Simulation summary

At the DFT-PBEsol level, cubic ZrAl3 (at 6 GPa) (remark: without LO-TO splitting) shows a highest Γ-point phonon frequency of 357 cm^-1.